5-layer stack of H-MoTe2 in AbA CaC BcB CaC AbA stacking, sites lettered from the bottom, anions in capitals
functional: optB86b-vdW
remark: not checked against measurements
electrostatic potential offset of layer 2 relative to layer 1 (averaged over each layer's atoms, layers labelled from the bottom): 63.6 mV
electrostatic potential offset of layer 3 relative to layer 2 (averaged over each layer's atoms, layers labelled from the bottom): 54.2 mV
electrostatic potential offset of layer 4 relative to layer 3 (averaged over each layer's atoms, layers labelled from the bottom): -54.2 mV
electrostatic potential offset of layer 5 relative to layer 4 (averaged over each layer's atoms, layers labelled from the bottom): -63.6 mV

Ge(100)-(2×1), with one H on each dimer atom, reaction Ge-H* + Si2Cl6 → Ge-Cl* + SiH(SiCl3)Cl2 (ligand's swap with surface hydrogen; SiCl3 = trichlorosilyl), 1.28 nm² cell
functional: r2SCAN+rVV10
transition-state interatomic distance of the Ge–Cl bond made in the reaction: 2.77 Å
transition-state interatomic distance of the Si–H bond made in the reaction: 1.54 Å
R(Ge-H) in the transition-state geometry, bond broken: 1.84 Å
R(Si-Cl) in the transition-state geometry, bond broken: 2.46 Å
ν_i(TS), lower bound: 116 cm-1

Q³ α-cristobalite SiO2(101) surface (4.9 SiOH nm⁻²), band of the Mo-N stretch of N bonded to two C and Mo (3 modes per cell) at the reacting site before the step O-Mo(NMe2)3* → O-MoH(NMe2)2* + MeN=CH2 (earlier: Mo(NMe2)4 binds at O-H and loses NMe2 as HNMe2), 1.6 nm² cell
functional: DFT (PBEsol)
remark: not checked against measurements; less sure, as it couples to atoms that were held; rough, from few k-points
IR intensity per cell summed over both in-plane directions: 71 km/mol

single-atom Ag on monolayer h-BN
functional: r2SCAN+rVV10
d(ad–N), shortest, most stable site: 2.73 Å
height above the topmost atom of the clean surface at the most stable adsorption site: 2.72 Å
Bader charge at the most stable site: 0.00 e
magnitude of the Hirshfeld atomic spin population N↑ − N↓ of the adatom at the minimum-energy site: 0.85 Bohr magnetons

GaN (gallium nitride), manganese at the gallium position paired with silicon at the gallium position, charge +1, Cs symmetry, local vibrational mode: the 3rd highest of 8
functional: PBEsol at r2SCAN's lattice
remark: may lie within the host's longitudinal optical band
harmonic frequency ω: 753 cm-1

a-Si2N2O, reaction Si-O + H2S → Si-SH + H-O of one molecule with one Si-O bond, at one 1.63 Å bond picked for a low transition state and for a low product, with the attacked Si bonded to 3 O and 1 N, and the leaving O to 2 Si at an angle of 120° to the bond, at the transition state
functional: r2SCAN+rVV10
remark: a learned potential made the glass; the attacked bond doesn't fully break
net atomic charge on the attacked Si (Bader): 3.10 e
q_Bader(leaving O): -1.55 e
AIM charge on the sulfur atom from the reactant molecule: -0.51 e
net Bader charge on the transferring H: 0.42 e

CH2CHCH(ads) → CHCHCH(ads) + H(ads) on the Pt(111) surface
functional: harmonic transition-state theory on RPBE//rev-vdW-DF2
log10 of the forward rate coefficient in s⁻¹ at 200 °C: 4.4
log10 of the forward rate coefficient in s⁻¹ at 300 °C: 6.0
log10 of the forward rate coefficient in s⁻¹ at 400 °C: 7.1
log₁₀(k_−1/s⁻¹), reverse step, per site with θ = 1 for each reacting adsorbate, T = 300 °C: 7.0

CH3CHCH2* ⟶ CH2CHCH2* + H* on a 15.8 nm⁻² Si-precovered, Si-terminated PtSi(011) surface (b < a < c), 1.58 nm² cell
functional: optB88-vdW//rev-vdW-DF2
remark: not checked against measurements; the surface itself rearranges; the layer rearranges into a lower form than its reference; an adsorbed state may be short-lived; the search may have missed a lower arrangement of the layer
ΔE_rxn (species adsorbed separately): 0.08 eV

a-In–Ga–Zn–O with cation ratio In:Ga:Zn = 1:1:2, O atom (bonded to 1 In and 2 Zn; 3.26 Å from the defect) at interstitial H (charge -1; as a hydroxyl; nearest metals Zn at 2.2 Å, In at 2.4 Å, Zn at 2.4 Å, Zn at 2.7 Å and Zn at 3.0 Å)
functional: r2SCAN meta-GGA
remark: such values missed their lab check; a learned potential made the glass; it may ionize in a larger cell; metals trap two of the electrons, and in HSE06 such forms are almost never as stable as charge +1
¹⁷O quadrupolar coupling constant C_Q: 4.89 MHz
η (EFG): 0.50

a-Al2O3 surface at a coverage of 7.2 OH/nm², band of the Al-O stretch of OH bonded to Al (mixed with the bend of OH bonded to Al; the 2nd highest in wavenumber of 3 such; one mode per cell), 1.1 nm² cell
functional: r2SCAN+rVV10
remark: one small patch, and a learned potential made the glass
⟨d⟩ of the stretching bonds: 1.734 Å
Cartesian spring constant between the bonded atoms along the internuclear axis: 19.2 eV/Å²
participation of the named motion in the band: 57 %

vacant oxygen site near the boundary between (001)-oriented SnO and its amorphous Al2O3 overlayer, 6.1 Å into the amorphous Al2O3 from interface 2, at a site bonded to 3 Al
functional: TASK
remark: one site in one model; shallow levels aren't counted; a lower structure may be missing
most stable defect charge state with the Fermi energy at the valence-band maximum of SnO: 2 e
lowest-energy charge state with the Fermi level at the SnO CBM: 0.00 e

polar o-Hf0.25Zr0.75O2 with 3.12% of the cations replaced by Ge, stress-free, one quasi-random Zr24Hf7GeO64 cell, uniform polarization reversal with the polar and spacer layers swapping roles
functional: DFT (PBEsol)
remark: not checked against measurements
ΔE between final and initial polarization states, E_final − E_initial, with dopants kept on their original sites: 0.3 meV per formula unit
spontaneous polarisation along c, taken as half the switched charge: 50.1 μC/cm²

an extra Ta atom in amorphous Ta40W35Si25, relaxed from the largest voids, mean over sites
functional: r2SCAN meta-GGA
remark: a learned potential made the glass
electrons lost by Ta at its resting site (Bader analysis): 0.38 e
atomic volume of Ta at its relaxed site from Bader analysis: 15.8 Å³
local magnetic moment of Ta in the relaxed position: 0 Bohr magnetons
minimum interatomic distance to Ta at its resting site: 2.50 Å

Si (silicon), substitutional selenium dopant paired with nickel at an interstitial site, charge +2, atom: Ni with 5 Si at 2.31 to 2.42 Å and 1 Se at 2.33 Å, part of the defect
functional: HSE06 ΔSCF on r2SCAN geometries
remark: such values missed their lab check, which had only other elements; one k-point can split like atoms by about 0.3 eV
Ni 2p BE shift referenced to the Ni_i defect with charge 0: 0.85 eV

hydroxylated anatase TiO2(001) at a terminal-OH coverage of 4.7 per square nanometre, band of the Ti-O stretch of OH bonded to Ti (mixed with the bend of OH bonded to Ti; torsion of OH bonded to Ti; the higher in wavenumber of 2 such; 4 modes per cell), 1.3 nm² cell
functional: DFT (PBEsol)
remark: such values missed their lab check in r2SCAN+rVV10; the real surface's full reconstruction is left out
harmonic freq. (intensity-weighted avg.): 847 cm-1

Al in Fm-3m, S migration by the interstitial mechanism, under 1 bar of S2, as if the solution stayed dilute and no compound formed
functional: PBEsol + harmonic transition-state theory on rescaled r2SCAN geometries and vibrations
remark: not checked against measurements; the barrier differs much at the rougher settings that chose the path
base-10 logarithm of the permeability in atoms per meter per second at 100 °C: 1.0
base-10 logarithm of the permeability in atoms per meter per second at 400 °C: 8.5
base-10 logarithm of the permeability in atoms per meter per second at 800 °C: 12.0